Computed values

We ran r2SCAN on CsNbTeO6 in P312 and found that its shear modulus is 21 GPa and its E-modulus is 56 GPa.
When CsBaCaH3S in P4/nmm is calculated with r2SCAN, the shear modulus is 10 GPa and the E-modulus is 24 GPa.